Zn substituting for Sc at the Σ5 (210)[001] symmetric tilt grain boundary in L1_2-Al₃Sc (A = 1.12 nm² per solute) was studied in RPBE (remark: not checked against measurements; the solute relaxes over 1 Å off that site), where its segregation energy at the most stable site, relative to a substitutional site in bulk Al₃Sc (negative = favorable segregation) equals -0.74 eV.
Within r²SCAN, Cl replacing Sc at the coincidence interface between Al₃Sc(111) and Ti(0001) (Sc-site substitution 0.4 Å from the interfacial plane, one impurity atom per 0.87 nm², supercell of 1:4 surface unit cells, 0° in-plane rotation, -1.6% and -1.6% strain applied to Ti) (remark: not checked against measurements; an idealized interface, with no sites tried inside the Ti) is found to have an impurity segregation energy with respect to a substitutional lattice site in bulk Al₃Sc (negative if bound) of -2.77 eV.
Within GGA-PBEsol, Cu substituting for Sc at the coincidence interface of Al₃Sc(111) with Ti-terminated TiN(111) (area per solute 0.87 nm², supercell with 1:4 surface cells, rotation angle 0°, in-plane strains in TiN of -3.4% and -3.4%) (remark: not checked against measurements; an idealized interface, with no sites tried inside the TiN) is found to have a segregation energy at the most stable site, relative to a substitutional site in bulk Al₃Sc (negative = favorable segregation) of -1.18 eV.
Within r²SCAN, S replacing Sc at the coincidence interface between Al₃Sc(111) and Ru(0001) (substituting on the most compressed Sc site, one solute atom per 0.87 nm², matched at 3:13 surface cells, rotated by 16.1°, Ru strained by 2.7% and 2.7%) (remark: not checked against measurements; an idealized interface, with no sites tried inside the Ru) is found to have an impurity segregation energy with respect to a substitutional lattice site in bulk Al₃Sc (negative if bound) of -1.33 eV.
S substituting for Al at the coincidence interface of Al3Sc(111) with Si-terminated 3C-SiC(111) (solute in place of Al, 1.2 Å away from the interface plane, areal density one solute per 1.16 nm², 4:13 cell matching, rotation angle 13.9°, SiC in-plane strains of 4.1% and 4.1%) was studied in r²SCAN (remark: not checked against measurements; an idealized interface, with no sites tried inside the SiC), where its impurity segregation energy with respect to a substitutional lattice site in bulk Al₃Sc (negative if bound) equals -1.26 eV.
Si substitution for Sc at the coincidence-lattice interface between Al₃Sc(111) and O-terminated α-quartz SiO₂(0001) (solute at the most open of the Sc sites, 0.87 nm² of interface per solute, matching 3:4 surface unit cells, rotated 30°, SiO₂ at 1.7% and 1.7% strain) was studied in r²SCAN (remark: not checked against measurements; an idealized interface, with no sites tried inside the SiO2; the partner has distorted; a lower structure may exist; the solute relaxes over 1 Å off that site), where its impurity segregation energy with respect to a substitutional lattice site in bulk Al₃Sc (negative if bound) equals -1.66 eV.
S occupying Sc sites at the coincidence-lattice interface of Al₃Sc(111) against N-terminated TaN(0001) (WC structure) (area per solute 0.87 nm², supercell with 1:4 surface cells, rotation angle 0°, in-plane strains in TaN of -1.6% and -1.6%) was studied in r²SCAN (remark: not checked against measurements; an idealized interface, with no sites tried inside the TaN), where its segregation energy at the most stable site, relative to a substitutional site in bulk Al₃Sc (negative = favorable segregation) equals -0.92 eV.
Within r2SCAN+rVV10, Si substituting for Al at the coincidence interface of Al3Sc(111) with two sheets of graphene (1 solute per 0.87 nm², 3:16 surface-cell coincidence, twist 30°, graphene strain 1.8% and 1.8%) (remark: not checked against measurements; an idealized interface, with no sites tried inside the graphene) is found to have a segregation energy at the most stable site, relative to a substitutional site in bulk Al₃Sc (negative = favorable segregation) of -0.55 eV.